Computed values

N_O in low-density a-InGaZnO₄ (5.53 g/cm³), mean over sites | r2SCAN (remark: a learned potential made the glass; not checked against measurements, and a related check on crystals missed; the RPA puts such levels lower in energy) | (+/-) transition level below the conduction band: 0.69 eV